4-layer stack of BN in Ab Ba Ab Ba stacking, site order: bottom to top, uppercase = anion
functional: rev-vdW-DF2
remark: not checked against measurements
valence band maximum relative to the vacuum above: -6.026 eV
conduction band minimum relative to the vacuum above: -1.778 eV

H⁺ dissociation from aqueous [Cu(C<sub>2</sub>O<sub>4</sub>)(H<sub>2</sub>O)]⁻ to form [Cu(C<sub>2</sub>O<sub>4</sub>)(OH)]²⁻, ligand, in any protonation state: oxalate
functional: LC-ωPBE-D3(BJ)/SMD//B3LYP-D4 with no outer waters and a literature proton hydration energy
remark: the same calculation in ωB97M-V/SMD missed its lab check; the method's mean absolute error on like measurements is 4.1 log units
pKa at 25 °C: 12.9